PBEsol on HSE06 geometries predicts that a Zr–La defect pair (Zr(Hf)–La(Hf)) in monoclinic HfO2 (P2_1/c, No. 14) (charge 0, spin 1/2, about C1 symmetry, nucleus: Hf with 7 O at 2.00 to 2.29 Å, 2.1 Å from the atom with the most spin) (remark: the isotropic part lacks core polarization) has a ¹⁷⁷Hf isotropic hyperfine parameter a_iso of -15.0 MHz and a ¹⁷⁷Hf dipolar HFC A_dip (A∥ = A_iso + 2A_dip) of -1.01 MHz.